Simulation summary

a single Ta adatom on Al(100) was studied in transition-state theory on r2SCAN+rVV10 (remark: this method missed its lab check on barriers; a lower site may have been missed; the adatom is metastable, as it's lower once it enters or rearranges the surface; the prefactor is assumed, and may be tenfold off), where its adatom-surface atom exchange rate per path at 25 °C equals 1.8e+10 s⁻¹, its adatom-surface atom exchange rate per path at 100 °C equals 7.3e+10 s⁻¹ and its adatom-surface atom exchange rate per path at 250 °C equals 3.9e+11 s⁻¹.